Simulation summary

uncovered (111) face of CoSi$_2$ with a terminal silicon–cobalt–silicon trilayer, Hf atom (bonded to 3 N and C, and to 3 Co and Si of the surface) of intact adsorbed HfCp(NMe2)3, surface coverage 0.91 nm⁻²
functional: r2SCAN+rVV10
remark: partly dissociated, with a bond stretched by over 18%
shortest bond length Hf-N: 2.23 Å
longest bond length Hf-N: 2.28 Å
bond length Hf-C: 2.42 Å
shortest bond length Hf-Co (to the surface): 3.20 Å
longest bond length Hf-Co (to the surface): 3.22 Å
bond length Hf-Si (to the surface): 3.26 Å

HfO$_2$(001) (monoclinic, hydroxylated, bridging OH at 7.6 nm⁻²), Hf atom (bonded to 4 N, and to 2 O of the surface) of intact adsorbed Hf(NMe2)4, surface coverage 0.95 nm⁻²
functional: r2SCAN+rVV10
remark: at best metastable, as a reacted form is lower
shortest bond length Hf-N: 2.04 Å
longest bond length Hf-N: 2.35 Å
shortest bond length Hf-O (to the surface): 2.17 Å
longest bond length Hf-O (to the surface): 2.38 Å
height above the adsorbate-free surface's top heavy atom: 1.7 Å